bare Co(0001), surface Co atom (bonded to 9 Co, and to C of the adsorbate; level with the adsorbate-free surface's top heavy atom; one of 2 alike) beside the adsorbed product of the step ZnEt2 → ZnEt* + Et*, coverage 1.19 per nm² by PBEsol ΔSCF on r2SCAN+rVV10 geometries (remark: its lab check passed, but had no case like this; the product may have lower forms; about the mean of a spin-split line) -> Co 2p3/2 relative binding energy (substrate line set to zero) -0.13 eV
hydroxylated α-Al2O3(0001) slab carrying 15.3 bridging OH groups per square nanometer of surface, Co atom (in a molecule with no bond to the surface; bonded to 5 C and Co; one of 2 alike) of intact adsorbed dicobalt hexacarbonyl tert-butylacetylene, adsorbed at a surface density of 0.73 × 10¹⁴ per cm² by PBEsol ΔSCF on r2SCAN+rVV10 geometries (remark: not checked against measurements; less sure for a transition metal in a compound) -> core-level Co 2p3/2 binding-energy shift (relative to Co bonded to 5 C and Co in gaseous CCTBA) -0.94 eV